hexagonal La2O3, Ge at the La position (Ge_La), charge 0, spin 1/2, about C3v symmetry, nucleus: La with 7 O at 2.35 to 2.67 Å, 3.48 Å from the atom with the most spin, mean of 3 alike
functional: DFT-HSE06
remark: this charge is never the stable one; the isotropic part lacks core polarization
isotropic part of the ¹³⁹La hyperfine tensor: 15.6 MHz
anisotropic HF constant b of ¹³⁹La (defined by A∥ = a + 2b): 0.67 MHz